compound  symmetry  case  functional  remark  result  observed
C2LaNb  No. 123  same cell size and shape as ScNbC2  r²SCAN  without LO-TO splitting  highest zone-center phonon frequency 710 cm⁻¹  -
Co2NaO4Sb  No. 129  -  PBE+U  -  formation energy -1.5 eV per atom  -
Ba3HfO9Ti2  No. 38  +2.4% [001] uniaxial strain  optB88-vdW  -  mean electron effective mass 0.85 electron masses  -
AlB2-type scandium diboride  No. 191  -1.5% [1-100] uniaxial strain  MACE-MPA-0 (machine-learned potential)  -  energy relative to the unstrained cell 3.268 meV/atom; uniaxial stress, positive in tension -6.989 GPa  -
bct Sn  I4/mmm  -  GGA-PBEsol  -  density of states within about 0.2 eV of the Fermi level 0.543 states/eV per atom; mean Fermi velocity 15.31 10⁵ m/s; shear modulus (Hill average) 13.34 GPa; Young's modulus (Hill average) 37.10 GPa; elastic constant C11 62.71 GPa; elastic constant C12 49.02 GPa  Sn (tetragonal, I41/amd): shear modulus 18 GPa (298 K); Sn (β, I41/amd): Young's modulus 50 GPa
β-dipotassium carbonate  No. 15  +1% [010] uniaxial strain  HSE06@PBE  -  computed smallest direct gap 5.882 eV  -
HfPtSi  No. 62  ε_biax = +0.5% in the (001) plane  HSEsol  -  computed band gap 0.0 eV  -
Ag2SnTe4Zn  No. 40  -  GGA-PBEsol  -  formation energy -0.1 eV per atom  -
S5Se3Zn8  No. 156  -  MACE-MPA-0 (machine-learned potential)  -  volume 22 Å³ per atom  -
B2 silver(I) fluoride  -  ε_biax = -1% in the (001) plane  GGA-PBEsol  without LO-TO splitting  highest zone-center phonon frequency 167 cm⁻¹  unstrained AgF (Fm-3m): zone-centre TO phonon 176 cm⁻¹ (low temperature)
SSeZn2  No. 160  -1.2% [0001] uniaxial strain  r²SCAN  -  computed band gap 2.1 eV  -
Ni  Fm-3m  -  LDA  -  density of states within about 0.2 eV of the Fermi level 1.620 states/eV per atom; mean Fermi velocity 2.913 10⁵ m/s; spin polarisation near the Fermi level -80.08 %; largest spin moment on one atom 0.618 μB  ordered moment 0.6 μB (fcc, for Ni, 0 K, neutron diffraction)
orthorhombic nickel germanide  -  +0.8% [100] uniaxial strain  GGA-PBE  -  computed band gap 0.0 eV  -
IPZr  -  2D sheet, in-plane strain: +3%, biaxial  LDA  doubtful  ionization potential 6.7 eV  -
HfO8Ti2Zr  No. 35  +0.5% [100] uniaxial strain  GGA-PBEsol  -  computed band gap 2.3 eV  -
C2SiTi  No. 160  -  HSE06+D3(BJ)-ATM  -  computed smallest direct gap 2.235 eV  -
AlLa2RuS6  No. 123  -  LDA  -  net magnetic moment 0.1 μB per atom  -
BeSnCTe  I212121  at 4.5 GPa  TPSS  doubtful  density of states within about 0.2 eV of the Fermi level 0.140 states/eV per atom  -
IrMn  Pm-3m  -  BLYP  -  density of states within about 0.2 eV of the Fermi level 0.863 states/eV per atom; mean Fermi velocity 3.389 10⁵ m/s; spin polarisation near the Fermi level 79.82 %; largest spin moment on one atom 3.296 μB  -
BiScO3  R3c  -  GGA-PBEsol  doubtful: it includes the strain energy of another functional's geometry  formation energy -2.4 eV per atom  -
silicon dioxide (SiO2)  No. 152  ε_biax = +2.4% in the (0001) plane  LDA  -  strain normal to the (0001) plane -0.430 %  -
silicon carbide (SiC)  No. 44  -  GGA-PBEsol  -  formation energy 0.1 eV per atom  SiC (3C, F-43m): formation enthalpy -62.7 kJ/mol (298 K)
BST50 (BaSrTi2O6)  No. 38  +1.5% [001] uniaxial strain  LDA  doubtful  hole mass (harmonic mean over directions) 1.254 m_e  -
TiSeTe  -  sheet  SevenNet-l3i5 (machine-learned potential)  -  mean in-plane Young's modulus of the sheet 35.81 N/m  -